DFT results

When W3VC2N2 in R-3m is calculated with r²SCAN, the density of states within about 0.2 eV of the Fermi level is 0.604 states/eV per atom.